Simulation summary

Q: What does MACE-MPA-0 (machine-learned potential) give for Na substituting for Ge in alpha-GeTe [R3m] (1 in 16)?
A: The substitution energy E_sub is -1.29 eV.

Task: estimate the TM result for Sn substituting for Ga (4-fold site) in Ca2ZnGa3Al4 [P-4m2] (1 in 12) (remark: doubtful: it includes the strain energy of another functional's geometry).
Answer: substitution energy E_sub 0.41 eV

Task: estimate the DFT (PBEsol) result for Si at the O position (next to 3 Ga) in InGaZnO₄ [R3m] (on 1 of 28 sublattice sites).
Answer: substitution energy E_sub 6.18 eV

Q: What does SG4 give for Al at the Mg position in CaMg₄Pd₂ [P4₂/mnm] (on 1 of 16 sublattice sites) (remark: doubtful: it includes the strain energy of another functional's geometry)?
A: The substitution energy E_sub is -0.44 eV.